HSEsol run on PtAu4Ag4 [I4/mmm], (001) surface, 8.2 Å film finished: work function = 4.73 eV
DFT (PBEsol) run on W4Rh5Zn [P4/mmm], (101) surface, 10.9 Å film finished: work function = 4.38 eV
HSE06 hybrid DFT run on MgMnP(100) slab [P4/nmm], 7.4 Å thick layer finished: work function = 4.14 eV
HSE06 hybrid DFT run on ZrMnGe, (001) film, about 14 Å thick (on the ordered crystal's own axes) (remark: doubtful) finished: work function = 3.18 eV